Simulation summary

LiCrVO4F in P-1 was studied in r2SCAN+U, where its maximum local magnetic moment equals 2.39 Bohr magnetons, its saturation magnetic polarisation J_s equals 0.00 T and its energy by which FM order is favored over the best competing order equals -1 meV per magnetic atom.
Within r²SCAN, HfFeP in Pnma is found to have a formation energy from the elements of -0.96 eV/atom.
Within r2SCAN+U, Mn2CrCl6 in C2/m is found to have a calculated band gap of 1.55 eV.
Within r²SCAN, Ni2CdB in C2/m is found to have a net magnetic moment μ of 0.00 μB per atom.
Within r2SCAN+rVV10, Bi2ZnTiO6 in Pm is found to have a mass density of 7.68 g/cc, an energy relative to competing phases of 40 meV per atom and a cohesive energy per atom of 4.87 eV/atom.
Eu2ZnSi3 in P6/mmm was studied in r²SCAN, where its formation energy from the elements equals -0.61 eV/atom.
Si2O3(SO4) in C2221 was studied in HSE06, where its calculated smallest direct band-gap energy E_g,dir equals 7.50 eV, its mass density equals 2.24 g/cc and its energy relative to competing phases equals -15 meV per atom.
Within r2SCAN linear response, mean field, RbNiFeF6 in F-43m (transition: Curie) is found to have a Curie temperature T_C in the mean-field approximation (linear-response method) of 449 K.
CeCu3Co4O12 in Im-3 was studied in r2SCAN+U, where its net magnetic moment μ equals 0.03 μB per atom.
Within r2SCAN+U, MnSn2O6 in P-421m is found to have a mass density of 6.43 g/cc and an energy relative to competing phases of 44 meV per atom.
Within r²SCAN, CaFe2S4 in C2/c is found to have a maximum local magnetic moment of 3.35 Bohr magnetons, a saturation magnetic polarisation J_s of 0.00 T and an energy by which FM order is favored over the best competing order of -497.9 meV per magnetic atom.
PbMnO3 in Pnnm was studied in r²SCAN, where its maximum local magnetic moment equals 2.41 Bohr magnetons, its saturation magnetic polarisation J_s equals 0.00 T and its energy by which FM order is favored over the best competing order equals -132 meV per magnetic atom.
Within r2SCAN+rVV10, AgCuI2 in P-42m is found to have a formation energy from the elements of -0.20 eV/atom.
Within r²SCAN, LiYTe2 in Pnma is found to have a cell volume per atom of 29.0 Å3/atom.
LiMnSe2 in P-3m1 was studied in r²SCAN (remark: the magnetic order is undecided), where its maximum local magnetic moment equals 3.97 Bohr magnetons, its saturation magnetic polarisation J_s equals 0.61 T, its magnitude of the spin polarisation of the Fermi-level density of states equals 100 % and its energy by which FM order is favored over the best competing order equals 0.0 meV per magnetic atom.
Within r²SCAN, Pt8Si3 in Cmmm is found to have a formation energy from the elements of -0.65 eV/atom.
Within r²SCAN, Fr5Pb2F9 in I4/mmm is found to have a net magnetic moment μ of 0.00 μB per atom.
Within GW (G0W0@r2SCAN), magnesite (MgCO3) in R-3c is found to have a calculated band gap of 9.14 eV.
(C12H8Cl)Cl in P-1 was studied in r2SCAN+D4, where its formation energy from the elements equals 0.05 eV/atom.
Within HSE06, VO(OH)2 in Imm2 is found to have a calculated smallest direct band-gap energy E_g,dir of 3.59 eV.
Within PBE, NaSeCN in Pnma is found to have a formation energy from the elements of -0.24 eV/atom.
Rb2SiAs2 in Ibam was studied in r2SCAN+rVV10, where its cell volume per atom equals 31.7 Å3/atom.
Within r2SCANh, K2Mn2V9O17 in P1 is found to have a calculated band gap of 0.94 eV.
AgAlS2 in R-3m was studied in HSEsol, where its net magnetic moment μ equals 0.00 μB per atom.
CsTlI4 in Cmcm was studied in PBE, where its net magnetic moment μ equals 0.00 μB per atom.
TlPrTe2 in R-3m was studied in HSE06 (remark: 4f levels left out), where its calculated band gap equals 0.97 eV.
K2AgI in R-3m was studied in r2SCAN+rVV10, where its net magnetic moment μ equals 0.00 μB per atom.
Within PBE, Eu2SeF2 in P-3m1 is found to have a formation energy from the elements of -3.05 eV/atom.
Within r²SCAN, K2VBr2F4 in I4/mmm is found to have a net magnetic moment μ of 0.11 μB per atom.
Ba2LaGaTe5 in Cmc21 was studied in r2SCAN+rVV10, where its net magnetic moment μ equals 0.00 μB per atom.
PrAlSi in I41md was studied in r²SCAN, where its mass density equals 4.90 g/cc, its energy relative to competing phases equals -67 meV per atom and its Fermi-level density of states equals 0.06 per eV per atom.
Mg4NiS5 in R-3m was studied in r2SCAN+rVV10, where its mass density equals 3.13 g/cc, its energy relative to competing phases equals 36 meV per atom and its cohesive energy per atom equals 4.18 eV/atom.